Computed values

r²SCAN gives LaY4Ag [P4/mmm, No. 123] a universal anisotropy index of 0.43.
r²SCAN gives LaNb6Sn5 [R-3m, No. 166] a universal anisotropy index of 0.27.